4H-silicon carbide, nearest-neighbor $\mathrm{O_{i}}$–$\mathrm{S_{C}}$ pair, 4H polytype, charge +1, spin 1/2, on the quasi-cubic site of C, about C1 symmetry, nucleus: C with 4 Si at 1.86 to 1.90 Å, 2.73 Å from the atom with the most spin
functional: DD-PBE0 on HSE06 geometries
remark: this charge is never the stable one
isotropic ¹³C hyperfine coupling constant: 30.0 MHz
¹³C anisotropic hyperfine parameter b (A∥ = a + 2b): 5.87 MHz
net unpaired spin inside the atomic Voronoi polyhedron: 0.056 electrons

cubic diamond (carbon), nearest-neighbor $\mathrm{S_{C}}$–$\mathrm{Mg_{C}}$ pair, charge -1, spin 1/2, about Cs symmetry, nucleus: C with 4 C at 1.53 to 1.55 Å, 2.52 Å from the atom with the most spin, mean of 2 alike
functional: HSE06
remark: this charge is never the stable one; probably depends on the cell's size
isotropic ¹³C hyperfine coupling constant: 25.3 MHz
¹³C anisotropic hyperfine parameter b (A∥ = a + 2b): 0.58 MHz
net unpaired spin inside the atomic Voronoi polyhedron: 0.019 electrons
s-projected spin magnetization within the atom's PAW sphere: 0.003 electrons
PAW-sphere p spin population of the atom: 0.002 electrons